DFT results

Ge solute atom at the [1-10]-axis Σ11 symmetric tilt CSL boundary on the (113) plane of fcc Ir (one solute per 0.86 nm² of GB, occupying the Ir site that is most compressed) was studied in DFT (r2SCAN) (remark: this method missed its lab check), where its segregation energy from substitutional solution in bulk iridium (negative when the solute is bound) equals -0.01 eV.